Computed values

| Compound | Symmetry | System | Theory | Remark | Result |
|---|---|---|---|---|---|
| Te adatom defect in free-standing monolayer MoS2 (2H phase) | - | - | dielectric-dependent range-separated hybrid r²SCAN | such values missed their lab check | transition level above valence band (+1/0) 0.29 eV; transition level below conduction band (+1/0) 2.46 eV; transition level relative to the vacuum level (+1/0) -6.37 eV; transition level above valence band (0/-1) 2.80 eV; transition level below conduction band (0/-1) -0.05 eV; transition level relative to the vacuum level (0/-1) -3.85 eV |
| HfSiO4 | I41/amd | B on O's site | DFT-HSE06 | a charge may not be stable; the host's gap may be too narrow | transition level above valence band (+3/+2) 3.75 eV; transition level below conduction band (+3/+2) 3.47 eV; transition level above valence band (+2/+1) 3.84 eV; transition level below conduction band (+2/+1) 3.37 eV |
| diamond-cubic Ge | Fd-3m | C interstitial (C_{i}) | DFT-HSE06 | an unsure finite-size correction; a lower state may be missing; spin-orbit coupling matters here, and is left out; a charge may not be stable; this method missed its lab check | transition level above valence band (+1/0) 0.35 eV; transition level below conduction band (+1/0) 0.41 eV; transition level above valence band (0/-1) 0.51 eV; transition level below conduction band (0/-1) 0.25 eV |
| single S interstitial in the interior of a freestanding, 2% biaxially tensile-strained 2H-WS2 monolayer | - | - | DFT-HSE06 | the same atoms are lower as another defect; such values missed their lab check | transition level above valence band (+1/0) 0.28 eV; transition level below conduction band (+1/0) 1.60 eV; transition level relative to the vacuum level (+1/0) -5.75 eV |
| As on S's site in free-standing monolayer 1T-SnS2 | - | - | DFT-HSE06 | one charge is never the lowest in HSE06 (negative U); such values missed their lab check | transition level above valence band (+1/0) 1.40 eV; transition level below conduction band (+1/0) 1.12 eV; transition level relative to the vacuum level (+1/0) -6.04 eV; transition level above valence band (0/-1) 1.30 eV; transition level below conduction band (0/-1) 1.22 eV; transition level relative to the vacuum level (0/-1) -6.14 eV |
| fluorite CaF2 | - | W interstitial (W_{i}) | r²SCAN with HSE06 band edges | a lower state may be missing; the guest may have taken a host atom's site; spin-orbit coupling matters here, and is left out; less sure for a partly filled d or f shell; an unsure finite-size correction; the carriers may be the host's own; a charge may not be stable; the host's gap may be too narrow | transition level above valence band (+5/+4) 1.15 eV; transition level below conduction band (+5/+4) 8.30 eV |
| an adatom of S on free-standing monolayer 1T-HfS2 | - | - | dielectric-dependent range-separated hybrid r²SCAN | one charge is never the lowest in HSE06 (negative U); such values missed their lab check | transition level above valence band (+2/+1) 0.64 eV; transition level below conduction band (+2/+1) 2.42 eV; transition level relative to the vacuum level (+2/+1) -6.86 eV; transition level above valence band (+1/0) 0.53 eV; transition level below conduction band (+1/0) 2.53 eV; transition level relative to the vacuum level (+1/0) -6.97 eV |
| YAG (Y3Al5O12) | - | substitutional B on the Y site (BY) | r²SCAN with HSE06 band edges | the carriers may be the host's own; a charge may not be stable; the host's gap may be too narrow | transition level above valence band (0/-1) 5.89 eV; transition level below conduction band (0/-1) 0.36 eV; transition level above valence band (-1/-2) 5.91 eV; transition level below conduction band (-1/-2) 0.34 eV |
| alpha-Al2O3 | R-3c | interstitial Ru, net spin 1 μB at charge +3 and 0 μB at charge +2, in a metastable form at charge +3 | DFT-HSE06 | - | transition level above valence band (+3/+2) 1.74 eV; transition level below conduction band (+3/+2) 6.37 eV |
| bixbyite In2O3 | Ia-3 | Se on O's site | DFT-HSE06 | an unsure finite-size correction; the carriers may be the host's own; a charge may not be stable; the host's gap may be too narrow | transition level above valence band (+6/+4) 0.60 eV; transition level below conduction band (+6/+4) 2.01 eV |
| Al7BN8 | Cm | substitutional In on the Al site (InAl), ordered compound, not a random alloy, Wyckoff site 4b, 4 × N at d_avg = 1.90 Å | DFT-HSE06 | a charge may not be stable; the carriers may be the host's own; the host's gap may be too narrow | transition level above valence band (0/-1) 4.69 eV; transition level below conduction band (0/-1) 0.37 eV; transition level above valence band (-1/-2) 4.76 eV; transition level below conduction band (-1/-2) 0.29 eV |
| baddeleyite (ZrO2) | - | pair made of substitutional F on the O site and an O vacancy defect (FO–VO), lowest-energy configuration for each charge state | DD-r²SCAN | not checked against measurements | transition level above valence band (0/-1) 5.57 eV; pressure coefficient of the transition level's height above the valence band (0/-1) 13 meV/GPa; pressure coefficient of the transition level's depth below the conduction band (0/-1) -11 meV/GPa |
| interstitial vanadium inside the layer in free-standing monolayer 2H-MoSe2 | - | - | dielectric-dependent range-separated hybrid r²SCAN | such values missed their lab check | transition level above valence band (+1/0) 1.31 eV; transition level below conduction band (+1/0) 1.13 eV; transition level relative to the vacuum level (+1/0) -4.68 eV; transition level above valence band (0/-1) 2.14 eV; transition level below conduction band (0/-1) 0.29 eV; transition level relative to the vacuum level (0/-1) -3.84 eV |
| alpha-Si3N4 | - | substitutional Na on the Si site (NaSi), Wyckoff position 6c, coordinated by 4 N at an average distance of 1.74 Å | DFT-HSE06 | the host's gap may be too narrow | transition level above valence band (0/-1) 1.16 eV; transition level below conduction band (0/-1) 4.97 eV; transition level above valence band (-1/-3) 3.25 eV; transition level below conduction band (-1/-3) 2.89 eV |
| B3 AlP | - | Si interstitial (Si_{i}) | DFT-HSE06 | a lower state may be missing; the guest may have taken a host atom's site; this method missed its lab check | transition level above valence band (+4/+2) 0.59 eV; transition level below conduction band (+4/+2) 1.69 eV |
| B-Nb2O5 | C2/c | substitutional In on the Nb site (InNb) | DFT-HSE06 | the host's gap is unsure | transition level above valence band (0/-1) 0.87 eV; transition level below conduction band (0/-1) 3.30 eV; transition level above valence band (-1/-2) 1.24 eV; transition level below conduction band (-1/-2) 2.93 eV |